At the r2SCAN level, the (10-12) surface of Lu3P2Se (space group P-3m1) shows a vacuum work function of 3.0 eV. At the r2SCAN level, the (11-21) surface plane of ScAl2B6 (space group P6/mmm) shows a vacuum work function of 4.1 eV.